SnHfSi$_2$O$_8$ (space group I$\bar{4}$m2, No. 119), B atom occupying a Si lattice site (BSi) (site 1 of 2), on 1 of 6 sublattice sites by MACE-MPA-0 (machine-learned potential) -> substitution energy 3.0 eV
YNbSe4 (space group P2/m), W substituting for Nb, 1 in 4 by PET-MAD-S 1.6 (machine-learned potential) (remark: doubtful: it includes the strain energy of another functional's geometry) -> substitution energy 2.2 eV
InBr (space group Cmcm, No. 63), Hg atom occupying an In lattice site (HgIn), on 1 of 12 sublattice sites by DFT-PBE (remark: doubtful) -> substitution energy 0.9 eV
ordered AlP$_{0.25}$As$_{0.75}$ (space group Amm2, No. 38), Hg atom occupying an Al lattice site (HgAl) (next to 2 As and 2 P), on 1 of 32 sublattice sites by DFT (LDA) (remark: doubtful: it includes the strain energy of another functional's geometry) -> substitution energy 2.0 eV
rhombohedral Al1 B1 Sb2 (space group R3m), Zn atom occupying a B lattice site, 1 in 7 by PBE+D3(BJ) (remark: doubtful: it includes the strain energy of another functional's geometry) -> substitution energy -1.7 eV
BaTiO3 (space group Amm2), P substituting for O (next to 2 Ti), 1 in 18 by DFT-PBEsol (remark: doubtful: it includes the strain energy of another functional's geometry) -> substitution energy 7.4 eV
ordered Na$_{0.5}$Li$_{0.5}$Ta$_{0.5}$Nb$_{0.5}$O$_3$ (space group R3, No. 146), Pb atom occupying a Na lattice site (PbNa), on 1 of 4 sublattice sites by SevenNet-0+D3(BJ) (machine-learned potential) -> substitution energy 2.5 eV
ordered Ti$_{0.5}$Hf$_{0.5}$Se$_2$ (space group P$\bar{3}$m1, No. 164), Bi atom occupying a Hf lattice site (BiHf), on 1 of 4 sublattice sites by r²SCAN+rVV10 (remark: doubtful: it includes the strain energy of another functional's geometry) -> substitution energy 4.8 eV
Mo$_2$WS$_3$Se$_3$ (space group Cm, No. 8), As atom occupying a Se lattice site (AsSe) (next to 3 Mo), on 1 of 9 sublattice sites by PET-OMat-S+D3(BJ) (machine-learned potential) -> substitution energy 1.0 eV
HfZrTiN3 (space group P3m1), O substituting for N (next to 3 Hf and 3 Zr), 1 in 12 by PW91 (remark: doubtful: it includes the strain energy of another functional's geometry) -> substitution energy -1.0 eV
ordered W$_{0.5}$Mo$_{0.5}$S$_{1.75}$Te$_{0.25}$ (space group P3m1, No. 156), As atom occupying a S lattice site (AsS) (site 5 of 7), on 1 of 21 sublattice sites by PET-OMat-S+D3(BJ) (machine-learned potential) -> substitution energy 1.8 eV
WTaSeTe3 (space group P3m1), In substituting for W, 1 in 4 by r²SCAN+rVV10 (remark: doubtful: it includes the strain energy of another functional's geometry) -> substitution energy 2.1 eV
Al$_4$Li$_5$ (space group C2/m, No. 12), Ge atom occupying an Al lattice site (GeAl) (next to 3 Al and 11 Li), on 1 of 32 sublattice sites by r²SCAN+rVV10 -> substitution energy -0.4 eV
ordered Al$_{0.25}$Ga$_{0.75}$P (space group P$\bar{4}$3m, No. 215), Fe atom occupying an Al lattice site (FeAl), on 1 of 4 sublattice sites by WC (remark: doubtful: it includes the strain energy of another functional's geometry) -> substitution energy 2.3 eV
ordered GaAs$_{0.5}$Sb$_{0.5}$ (space group P3m1, No. 156), Te atom occupying a Sb lattice site (TeSb), on 1 of 9 sublattice sites by DFT-r2SCAN (remark: doubtful) -> substitution energy 0.1 eV
romarchite (SnO), Li atom occupying a Sn lattice site (LiSn), on 1 of 16 sublattice sites by PBE+D3(BJ) -> substitution energy -1.0 eV
Al$_2$Se$_3$ (space group R3, No. 146), Sb atom occupying a Se lattice site (SbSe) (site 2 of 4), on 1 of 24 sublattice sites by DFT-PBEsol -> substitution energy 1.9 eV
Co$_9$S$_8$ (space group I4/mmm, No. 139), Cu atom occupying a Co lattice site (CuCo) (6-fold site), on 1 of 18 sublattice sites by DFT-PBEsol -> substitution energy 1.5 eV
ordered Hf$_{0.75}$Zr$_{0.25}$Se$_2$ (space group P2/m, No. 10), S atom occupying a Se lattice site (SSe) (site 2 of 4), on 1 of 16 sublattice sites by rev-vdW-DF2 -> substitution energy -0.6 eV
WNb$_2$CN$_2$ (space group P3m1, No. 156), P atom occupying a N lattice site (PN) (next to 6 Nb), on 1 of 8 sublattice sites by DFT-PBEsol -> substitution energy 2.9 eV
Ta2NbN3 (space group P3), W substituting for Nb (3-fold site), 1 in 6 by PET-OMat-S (machine-learned potential) -> substitution energy 1.1 eV
layered Li2MnO3 (space group C2/m), Pt substituting for Li (site 2 of 3), 1 in 12 by DFT (LDA) -> substitution energy 6.5 eV
ScMgB$_4$ (space group Pmmm, No. 47), Li atom occupying a Mg lattice site (LiMg), on 1 of 4 sublattice sites by PET-OMat-S (machine-learned potential) -> substitution energy 0.4 eV
TeSe (space group P3221), I substituting for Se, under +1.6% of biaxial strain in the (0001) plane, 1 in 12 by DFT (LDA) -> substitution energy 0.2 eV
CoPdOS (space group R3m, No. 160), N atom occupying an O lattice site (NO), on 1 of 7 sublattice sites by DFT-PBEsol -> substitution energy 2.7 eV
MoP (space group P3m1, No. 156), Se atom occupying a P lattice site (SeP), on 1 of 18 sublattice sites by AM05 (remark: doubtful: it includes the strain energy of another functional's geometry) -> substitution energy 1.5 eV
ordered AlSb$_{0.25}$As$_{0.75}$ (space group P$\bar{4}$3m, No. 215), Se atom occupying a Sb lattice site (SeSb), on 1 of 4 sublattice sites by PET-OMat-S (machine-learned potential) -> substitution energy -1.1 eV
KRb2Au3Sb2 (space group R-3m), Sr substituting for K, 1 in 4 by DFT (LDA) (remark: doubtful: it includes the strain energy of another functional's geometry) -> substitution energy 0.4 eV
WTaN$_2$ (space group Pmm2, No. 25), Bi atom occupying a Ta lattice site (BiTa) (site 2 of 2), on 1 of 6 sublattice sites by DFT-PBE -> substitution energy 6.0 eV
ThBaTe$_4$ (space group C2/m, No. 12), I atom occupying a Te lattice site (ITe) (next to 1 Te), on 1 of 24 sublattice sites by SevenNet-l3i5 (machine-learned potential) -> substitution energy -0.1 eV
MoNb$_2$N$_3$ (space group P$\bar{6}$m2, No. 187), C atom occupying a N lattice site (CN) (next to 3 Mo and 3 Nb), on 1 of 12 sublattice sites by LAK (remark: doubtful: it includes the strain energy of another functional's geometry) -> substitution energy 0.3 eV
WMoO6 (space group P4cc), P substituting for O (next to 1 W), 1 in 24 by DFT-PBEsol -> substitution energy 5.7 eV